RPBE run on C at the Σ3 (110) twist grain boundary in bcc W, 1.17 solute atoms per nm² (remark: the same calculation in r2SCAN missed its lab check) finished: lowest segregation energy E_seg,min with respect to the most stable solute site in bulk W (negative if bound) = -1.47 eV